Simulation summary

MgLaLuO4 in I4mm, at 12 GPa / r²SCAN (remark: doubtful) / hole mass (harmonic mean over directions): 2.422 m_e
trigonal Sc5Al3N8 in P3m1 / PET-MAD-S 1.6 (machine-learned potential) (remark: without LO-TO splitting) / top optical phonon: 786 cm⁻¹